r2SCAN+rVV10 gives an O atom (bonded to 3 Cu of the surface) of the adsorbed product of the step RuO4 → RuO3* + O* on clean Cu(111) (coverage 1.14 per nm²) (remark: the product may have lower forms) a distance from O to the nearest surface Cu atom of 1.86 angstrom, an O-Cu bond length to surface (max) of 1.87 angstrom and a vertical offset Δz from the highest non-H atom of the pre-adsorption surface of 1.2 angstrom.